With DFT-r2SCAN, we obtain for the zirconium tin oxide Zr3SnO8 (space group P1) (temperature: 300, grain: 20) a lattice thermal conductivity along the most conductive direction at room temperature (BTE, r2SCAN) of 7.17 W/(m K), an average LTC at room temperature excluding isotope scattering, from r2SCAN Boltzmann transport calculations of 6.61 W/(m K), a r2SCAN BTE 4ph share of heat-carrying phonon scattering at room temperature of 3.7 %, a phonon mean free path at 50% cumulative lattice thermal conductivity at room temperature (BTE, r2SCAN) of 32.7 nm, a κph,a (300 K, r2SCAN BTE) of 7.12 W/(m K) and a component of the lattice thermal conductivity tensor along b at room temperature (DFT-r2SCAN, BTE) of 6.51 W/(m K).
Calculations on the strontium hafnium antimonide SrHfSb2 (space group R-3m) with r²SCAN+rVV10 yield a mass density of 7.14 g cm⁻³, an energy above the convex hull of competing phases of -23 meV per atom, a cohesion energy of 4.48 eV per atom and a Fermi-level density of states of 0.17 per eV per atom.